crystal; space group; functional; margin from the conduction edge up to the lowest empty d level by G0W0 from HSE06 [eV]
MnFe₂O₄; Imma; spin-polarised G0W0@HSE06; 0.00
LiNi₃O₄; C2/m; spin-polarised G0W0@HSE06; 0.00